Relaxed structures from a DFT study of interstitial C near the interface of Al2O3 on 4H-SiC(0001)

They can include metastable forms and reference structures, such as a clean host or a free molecule. Learned potentials proposed many of the starting structures, and made any amorphous part.

A periodic cell (Al100C151H8O162Si150, charge -1, net moment 1 μB), relaxed in HSE06:
571
Lattice="10.6706 11.0892 0 -11.5242 11.0892 0 0.2194 0.2714 24.2736" pbc="T T T"
C 7.768 11.846 0.139
C -3.351 11.863 0.132
C -0.769 3.071 0.224
C -3.786 3.717 0.232
C -4.608 6.652 0.243
C 0.448 8.175 0.192
C -5.512 9.617 0.211
C 1.844 13.405 0.199
C -1.192 14.162 0.198
C -4.207 14.816 0.221
C -7.233 15.519 0.188
C 3.876 15.546 0.206
C -5.037 17.729 0.219
C 0.005 19.297 0.216
C -7.674 7.527 0.321
C 3.446 7.464 0.33
C -2.407 8.896 0.252
C 5.583 9.584 0.26
C 2.618 10.299 0.257
C -8.503 10.485 0.318
C -11.465 11.147 0.3
C -6.346 12.594 0.331
C 4.765 12.57 0.285
C -2.867 19.98 0.286
C 2.227 2.335 0.366
C 1.29 5.223 0.394
C -1.642 5.955 0.437
C -0.35 11.163 0.448
C 0.868 16.316 0.379
C -2.06 17.055 0.44
Si -2.489 2.493 0.796
Si -6.357 6.187 0.792
Si 4.749 6.172 0.793
Si -4.196 8.389 0.808
Si 6.886 8.378 0.832
Si -2.08 10.664 0.845
Si -5.04 11.34 0.828
Si 6.058 11.323 0.809
Si 3.045 12.042 0.81
Si 0.088 12.927 0.783
Si -2.906 13.596 0.786
Si 5.17 14.326 0.842
Si 0.465 1.824 0.861
Si -3.372 5.424 0.912
Si 1.716 6.989 0.897
Si -7.175 9.208 0.942
Si -10.218 9.886 0.912
Si 0.926 9.872 0.872
Si 9.003 10.654 0.887
Si -5.913 14.347 0.851
Si -3.791 16.525 0.903
Si 1.27 18.094 0.887
Si 2.643 4.046 1.008
Si -1.174 7.679 0.985
Si 3.905 9.167 0.982
Si -8.03 12.163 1.007
Si 2.221 15.096 0.955
Si -1.614 18.775 0.999
Si -0.392 4.721 1.069
Si -0.812 15.813 1.057
C -2.497 2.501 2.731
C -6.361 6.22 2.724
C 4.743 6.204 2.732
C -4.19 8.425 2.727
C 6.907 8.411 2.748
C -5.057 11.374 2.741
C 6.043 11.368 2.733
C 3.041 12.114 2.737
C 0.082 12.885 2.73
C -2.919 13.596 2.719
C 0.492 1.783 2.768
C -3.37 5.453 2.798
C 1.747 6.951 2.8
C -1.216 7.688 2.843
C -7.205 9.199 2.809
C 3.903 9.165 2.844
C -10.18 9.909 2.799
C 0.904 9.893 2.787
C -2.082 10.649 2.757
C 9.022 10.645 2.779
C -8.051 12.143 2.847
C -5.919 14.345 2.759
C 5.174 14.336 2.751
C 2.19 15.092 2.819
C -3.791 16.545 2.795
C 1.322 18.045 2.79
C 2.618 4.013 2.856
C -0.383 4.724 2.898
C -0.805 15.814 2.888
C -1.641 18.78 2.857
Si -1.229 1.285 3.395
Si -2.106 4.215 3.436
Si -5.087 4.974 3.388
Si 3.048 5.747 3.427
Si -2.937 7.187 3.41
Si -5.91 7.936 3.374
Si 5.19 7.925 3.394
Si -8.909 8.675 3.429
Si 2.187 8.677 3.431
Si -0.797 9.425 3.417
Si -3.781 10.149 3.384
Si 7.309 10.142 3.389
Si -6.754 10.904 3.429
Si 4.33 10.898 3.397
Si -9.769 11.634 3.424
Si 1.34 11.628 3.375
Si -1.636 12.378 3.365
Si -4.626 13.106 3.365
Si 6.461 13.097 3.363
Si 3.474 13.835 3.389
Si -7.61 13.871 3.444
Si 0.492 14.58 3.439
Si -2.525 15.308 3.429
Si -5.503 16.07 3.398
Si 2.619 16.823 3.406
Si -3.362 18.275 3.422
Si -1.224 20.512 3.432
Si 0.909 3.493 3.459
Si 0.059 6.464 3.47
Si -0.366 17.55 3.466
C -1.23 1.288 5.297
C 0.908 3.494 5.337
C -2.095 4.231 5.323
C 3.042 5.732 5.321
C 0.054 6.461 5.346
C -2.941 7.198 5.305
C -5.92 7.938 5.283
C 5.18 7.932 5.299
C 2.184 8.675 5.324
C -0.803 9.425 5.308
C 7.306 10.148 5.292
C -3.789 10.151 5.284
C -6.772 10.898 5.312
C 4.321 10.9 5.297
C -9.768 11.632 5.312
C 1.333 11.633 5.285
C -1.649 12.379 5.278
C -4.641 13.109 5.275
C 6.454 13.106 5.276
C 3.47 13.847 5.294
C -7.624 13.858 5.325
C 0.485 14.585 5.323
C -2.519 15.322 5.317
C -5.504 16.074 5.297
C 5.59 16.072 5.29
C 2.616 16.815 5.306
C -0.369 17.548 5.343
C -3.365 18.285 5.315
C 1.762 19.763 5.32
C -1.227 20.513 5.318
Si 0.475 1.769 5.937
Si 2.616 4.003 5.938
Si -0.383 4.731 5.944
Si -3.374 5.474 5.924
Si 4.749 6.219 5.936
Si -1.234 7.701 5.933
Si -4.219 8.432 5.923
Si 6.877 8.429 5.932
Si -7.198 9.169 5.93
Si 3.898 9.173 5.925
Si 0.907 9.912 5.926
Si -2.083 10.656 5.911
Si 9.009 10.652 5.922
Si -5.064 11.385 5.913
Si 6.026 11.383 5.911
Si -8.059 12.127 5.927
Si 3.037 12.126 5.913
Si 0.056 12.859 5.92
Si -2.941 13.599 5.918
Si 8.148 13.598 5.925
Si -5.911 14.35 5.919
Si 5.178 14.344 5.908
Si 2.194 15.083 5.924
Si -0.804 15.816 5.938
Si -3.797 16.561 5.928
Si 4.321 17.306 5.924
Si 1.338 18.037 5.949
Si -1.658 18.784 5.935
Si 0.48 20.994 5.937
Si 1.761 6.957 5.954
C 0.475 1.767 7.819
C 2.608 4.001 7.822
C -0.385 4.733 7.826
C -3.364 5.485 7.809
C 4.743 6.222 7.824
C 1.757 6.952 7.839
C -1.234 7.707 7.812
C -4.226 8.437 7.813
C 6.868 8.434 7.822
C -7.207 9.172 7.826
C 3.889 9.177 7.827
C 0.907 9.907 7.817
C -2.09 10.658 7.8
C 9.006 10.653 7.808
C -5.079 11.384 7.797
C 6.016 11.382 7.801
C -8.066 12.126 7.807
C 3.034 12.132 7.803
C 0.052 12.862 7.811
C -2.954 13.604 7.81
C 8.142 13.602 7.816
C -5.918 14.355 7.805
C 5.181 14.355 7.803
C 2.187 15.087 7.818
C -0.809 15.819 7.823
C -3.793 16.569 7.811
C 4.319 17.31 7.818
C 1.333 18.032 7.836
C -1.661 18.788 7.813
C 0.479 20.985 7.821
Si -0.816 2.999 8.428
Si -1.661 5.988 8.448
Si -2.52 8.933 8.442
Si 8.575 8.927 8.443
Si -0.376 11.134 8.432
Si -3.383 11.875 8.429
Si 7.711 11.872 8.437
Si -6.354 12.626 8.412
Si 4.745 12.627 8.418
Si -9.339 13.362 8.435
Si 1.761 13.362 8.439
Si -1.243 14.088 8.431
Si -7.205 15.584 8.435
Si 3.897 15.581 8.438
Si -2.089 17.067 8.443
Si -0.804 22.213 8.439
Si 1.322 5.228 8.458
Si -4.641 6.71 8.455
Si 3.462 7.455 8.464
Si 0.472 8.183 8.457
Si -5.501 9.665 8.462
Si 5.593 9.666 8.47
Si -8.493 10.404 8.452
Si 2.607 10.416 8.452
Si -4.219 14.859 8.453
Si 6.883 14.864 8.453
Si 0.898 16.306 8.459
Si -5.069 17.794 8.459
Si 3.038 18.538 8.462
Si 0.045 19.258 8.455
C -0.827 2.986 10.304
C 4.307 4.494 10.323
C -1.645 6.01 10.323
C -4.639 6.711 10.339
C -2.528 8.944 10.323
C 8.566 8.933 10.318
C -0.377 11.124 10.318
C -3.41 11.87 10.32
C 7.692 11.865 10.331
C -6.365 12.639 10.276
C 4.744 12.645 10.291
C -9.339 13.369 10.336
C -1.265 14.077 10.313
C 3.894 15.578 10.338
C -2.083 17.082 10.315
C -5.07 17.791 10.345
C -0.8 22.195 10.328
C 1.312 5.218 10.361
C 3.45 7.458 10.367
C 0.478 8.176 10.357
C -5.513 9.669 10.373
C 5.58 9.668 10.388
C -8.503 10.413 10.355
C 2.603 10.435 10.36
C 1.759 13.372 10.351
C -4.225 14.879 10.371
C 6.898 14.889 10.374
C 0.886 16.29 10.37
C 3.026 18.539 10.364
C 0.047 19.239 10.351
Si 0.469 1.759 10.888
Si 2.602 4.006 10.923
Si -0.421 4.726 10.935
Si 4.749 6.219 10.943
Si 8.994 10.646 10.914
Si -2.104 10.662 10.908
Si -8.055 12.147 10.925
Si 0.035 12.857 10.9
Si -2.983 13.587 10.884
Si 8.135 13.585 10.882
Si -5.939 14.355 10.912
Si 5.195 14.358 10.912
Si 2.185 15.091 10.944
Si 4.333 17.311 10.944
Si -3.318 5.555 11.036
Si 1.746 6.932 10.972
Si -1.243 7.735 10.976
Si -4.227 8.43 11
Si 6.868 8.421 10.995
Si -7.219 9.179 10.971
Si 3.868 9.186 10.978
Si 0.901 9.897 10.959
Si -5.123 11.407 10.96
Si 5.977 11.403 10.983
Si 3.053 12.166 10.954
Si -0.856 15.811 10.955
Si -3.755 16.62 11.023
Si 1.323 18.002 10.968
Si -1.681 18.8 10.957
Si 0.472 20.951 10.964
H 0.494 1.724 12.364
H 4.717 6.18 12.435
H 0.048 12.823 12.381
H 4.308 17.28 12.435
O -0.542 4.639 12.518
O 9.076 10.703 12.549
O -2.021 10.757 12.545
O -3.123 13.495 12.538
O 8.048 13.485 12.541
O -1.007 15.744 12.538
O 2.705 4.025 12.593
O 1.832 6.897 12.641
O -1.348 7.926 12.633
O -4.188 8.306 12.598
O 6.905 8.281 12.59
O -7.31 9.307 12.617
O 3.734 9.314 12.631
O 0.882 9.724 12.608
O -5.332 11.544 12.601
O 5.77 11.529 12.626
O -7.94 12.228 12.593
O 3.194 12.285 12.629
O -6.005 14.27 12.574
O 5.199 14.274 12.586
O 2.316 15.101 12.626
O 1.415 17.94 12.635
O -1.797 18.955 12.609
O 0.45 20.713 12.615
O -3.121 5.749 12.657
O -3.54 16.763 12.662
Al -6.84 10.904 13.479
Al 4.246 10.909 13.535
Al -7.633 13.975 13.539
Al 3.614 14.014 13.521
Al -2.995 7.434 13.558
Al -2.317 15.261 13.641
Al -3.446 18.506 13.566
Al -1.72 4.044 13.665
Al 2.056 8.582 13.687
Al -0.979 9.489 13.713
Al -4.716 13.36 13.662
Al 6.505 13.362 13.68
Al 1.56 19.546 13.697
Al -1.335 20.447 13.704
Al 9.168 12.086 13.752
Al -2.028 12.182 13.751
Al 2.507 5.491 13.889
Al 2.112 16.523 13.931
O -0.75 2.575 14.152
O -1.319 13.776 14.18
O 10.538 11.062 14.384
O -3.341 3.723 14.511
O -0.72 11.166 14.485
O -3.953 14.838 14.489
O -2.42 8.9 14.633
O -8.419 10.159 14.582
O 2.735 10.219 14.632
O -3.619 12.118 14.601
O 7.561 12.079 14.607
O -6.516 12.964 14.571
O 4.649 12.985 14.634
O -2.807 19.93 14.635
O 3.815 4.403 14.67
O 2.867 7.161 14.735
O 3.519 15.502 14.655
O 2.427 18.184 14.736
O 0.51 8.971 14.833
Al -9.948 11.164 14.823
O -9.459 12.869 14.773
O 0.011 19.63 14.788
O 1.232 4.618 14.936
Al 1.011 11.011 14.909
Al 0.726 2.871 15.038
O 1.435 12.764 14.958
O 0.733 15.722 14.993
O -1.972 16.411 15.036
O -1.335 5.186 15.061
O 5.206 10.404 15.102
O -5.929 10.474 15.099
Al 0.173 13.953 15.053
O -3.456 6.799 15.249
O -4.087 17.93 15.198
Al -4.02 16.202 15.622
Al -3.151 5.084 15.672
Al -4.45 11.241 15.832
Al 6.673 11.175 15.787
Al -0.481 16.729 15.832
Al 0.13 5.551 15.98
Al -7.257 9.666 16.02
Al 3.874 9.652 16.084
Al -2.955 8.368 16.236
Al -6.831 12.548 16.241
Al -3.396 19.44 16.242
Al 4.316 12.619 16.328
Al 4.178 15.628 16.296
Al 4.212 4.405 16.369
Al 2.829 7.241 16.507
O -10.438 10.69 16.549
Al 2.604 18.264 16.489
O -0.015 2.395 16.636
O 0.955 6.977 16.568
O -5.579 15.495 16.55
O 5.943 15.454 16.633
Al -0.004 19.747 16.601
Al 0.422 8.71 16.696
O 0.568 10.726 16.747
O -0.632 13.677 16.7
O 4.553 8.03 16.838
O -6.483 8.182 16.792
O -8.776 8.857 16.805
O -5.181 12.601 16.836
O 0.63 17.858 16.815
O 2.343 8.989 16.925
O 7.357 10 16.91
O -3.736 10.063 16.95
O 5.998 12.524 16.875
O -7.619 11.147 16.978
O 3.58 11.194 17.012
O -1.394 8.481 17.137
O -7.643 13.878 17.1
O 3.623 14.072 17.078
O -1.767 19.528 17.108
O 3.287 16.821 17.156
O -2.256 4.939 17.303
O 3.154 5.578 17.263
O -3.331 15.732 17.261
Al 0.304 0.923 17.543
Al -0.168 12.181 17.523
Al -4.604 14.251 17.538
O 0.335 4.755 17.624
Al 6.583 14.065 17.626
O -1.115 16.398 17.608
Al -0.989 3.534 17.735
O -3.824 7.415 17.742
Al -1.779 14.672 17.726
O -4.155 18.465 17.716
Al -9.121 10.446 17.817
Al 2.07 10.753 17.831
O -3.052 13.441 17.961
O 8.233 13.609 18.004
O 1.449 12.536 18.13
Al -5.506 7.738 18.212
Al 5.656 7.78 18.236
Al 2.301 14.102 18.201
Al -2.785 17.341 18.239
Al -2.639 6.249 18.377
O -9.648 12.141 18.392
O 1.017 15.291 18.418
Al 0.436 16.957 18.385
Al 1.852 5.176 18.462
O 9.765 11.182 18.518
Al -8.269 13.209 18.602
O 0.163 20.211 18.602
O 0.527 8.853 18.677
Al -3.977 10.269 18.738
Al 7.108 10.308 18.696
Al -1.194 8.649 18.943
O -1.15 11.489 18.87
O -5.519 9.417 18.998
O 5.568 9.494 18.963
Al -1.633 20.12 18.952
O 2.357 3.553 19.23
O -0.406 2.621 19.253
O -8.324 9.973 19.284
O 5.853 14.462 19.256
O -5.286 14.574 19.28
O -1.364 6.951 19.356
O 2.468 10.257 19.45
Al 8.865 12.489 19.388
O -1.162 14.035 19.355
O -1.65 18.26 19.35
O 5.46 6.415 19.492
O 7.127 11.904 19.515
O -6.928 12.291 19.479
Al -2.493 12.698 19.471
O -5.779 6.443 19.568
O -2.758 9.345 19.599
O 8.205 9.294 19.583
O -4.203 11.855 19.595
O 1.705 6.424 19.72
Al -6.75 10.481 19.713
O -3.268 16.5 19.733
O -3.112 5.38 19.809
Al 1.866 8.432 19.803
O 1.107 17.805 19.758
O 3.638 8.206 19.933
Al -4.957 16.201 19.944
Al 1.33 19.66 19.901
Al -4.774 4.995 20.034
Al 4.166 10.101 19.962
O 2.382 14.077 19.951
Al 0.522 14.269 19.954
O 4.486 11.993 20.061
Al 1.026 2.849 20.202
Al 5.897 13.031 20.369
Al -5.576 13.171 20.388
Al -0.667 11.188 20.603
O -7.807 8.189 20.747
Al -1.771 6.155 20.939
Al 4.385 6.987 20.907
O 0.56 12.504 20.874
Al -2.08 17.395 20.922
O -0.79 9.473 20.989
Al 3.29 12.983 20.962
O -1.359 20.688 20.982
Al -6.713 6.95 21.075
O -9.945 12.457 21.09
O 0.697 4.203 21.237
O -2.035 12.114 21.198
O 9.301 12.12 21.188
O 0.213 15.48 21.159
Al 8.435 9.172 21.401
Al 1.478 5.903 21.462
Al -2.565 9.133 21.457
O -6.599 10.366 21.48
C 1.654 11.975 21.455
Al 1.079 17.038 21.491
O 0.898 20.46 21.542
Al -0.674 22.319 21.487
O 3.429 5.586 21.596
O 1.611 8.534 21.605
O -7.073 13.721 21.58
O 4.492 14.097 21.582
O -3.302 18.469 21.641
O -0.213 6.731 21.737
O -2.86 7.369 21.674
O 2.951 16.676 21.655
O 5.673 7.857 21.819
O 4.173 10.15 21.761
O -4.297 13.432 21.763
O 7.016 13.384 21.765
O -5.035 16.208 21.768
O -0.529 18.043 21.779
O -4.642 5.151 21.851
O -5.402 7.873 21.889
O -1.873 4.644 22.029
O -3.848 10.286 21.98
O 7.144 10.328 21.961
Al -8.101 9.417 22.13
O 1.388 10.952 22.093
Al -8.458 12.588 22.146
O -2.272 15.821 22.05
Al 7.934 11.941 22.399
Al -3.327 11.979 22.406
Al -3.453 3.914 22.549
Al 0.007 8.402 22.475
Al -5.379 9.572 22.528
Al -3.841 15.045 22.532
Al -4.685 17.864 22.545
Al -0.496 19.713 22.541
Al -4.24 6.772 22.588
Al 5.596 9.52 22.6
Al -7.56 15.245 22.599
Al 3.57 15.239 22.633
Al 2.712 9.602 22.709
Al -0.668 15.359 22.734
Al -0.259 4.266 22.758
O 2.292 13.987 23.048
O -1.722 9.128 23.128
O -8.314 11.034 23.103
O -2.254 20.199 23.145
O 2.651 2.858 23.192
O -7.572 8.143 23.202
O 3.577 8.083 23.211
O -11.188 11.26 23.165
O 0.766 16.424 23.246
O 1.232 5.311 23.25
H -6.154 12.867 23.51
H 4.992 12.86 23.463
H -1.377 6.271 23.622
H -1.79 17.389 23.627
